underdense amorphous InGaZnO4 of density 4.75 g/cm³, O atom (bonded to 2 In, 1 Ga and 1 Zn; 2.50 Å from the defect) at an O vacancy (charge +2; the missing O was bonded to 1 In, 1 Ga and 2 Zn; nearest metals Zn at 2.0 Å, Ga at 2.1 Å, Zn at 2.1 Å, In at 2.9 Å and Zn at 3.1 Å)
functional: HSE06 on r2SCAN geometries
remark: such values missed their lab check; a learned potential made the glass; the sign means little, as η is near 1
oxygen-17 quadrupolar coupling C_Q: 1.68 MHz